Computed values

| Formula | Symmetry | System | Theory | Remark | Defect formation energy [eV] |
|---|---|---|---|---|---|
| La2Y3LuO9 | No. 156 | neutral point defect V_Y (site 2 of 3), 45-atom cell, from the pure elements | r²SCAN | - | 13.88 |
| Ge8S3Te5 | No. 6 | neutral point defect Ge_S (site 1 of 3), 32-atom cell, from the pure elements | vdW-DF3-opt2 | doubtful: it includes the strain energy of another functional's geometry | 1.60 |
| NaBiHf2O6 | No. 146 | neutral point defect V_O (2-fold site), 40-atom cell, from the pure elements | GGA-PBEsol | - | 5.19 |
| Mo3S3Se2Te | No. 156 | neutral point defect V_Mo (next to 6 S), 36-atom cell, from the pure elements | rVV10 | doubtful | 5.68 |
| Ta3NbC2N2 | P3m1 | neutral C-on-N antisite (next to 4 Ta), 32-atom cell, from the pure elements | r2SCAN+rVV10 | doubtful: it includes the strain energy of another functional's geometry | 1.69 |
| TiTaV2O6 | No. 146 | neutral point defect Ti_V (site 2 of 2), 40-atom cell, from the pure elements | GGA-PBEsol | - | -1.51 |
| Pd2ZnIn | Fm-3m | neutral Pd vacancy, 32-atom cell, from the pure elements | vdW-DF-C09 | doubtful: it includes the strain energy of another functional's geometry | 1.23 |
| Hf2ZrS4Te2 | No. 156 | neutral point defect V_Zr, 36-atom cell, from the pure elements | SOGGA | doubtful: it includes the strain energy of another functional's geometry | 4.79 |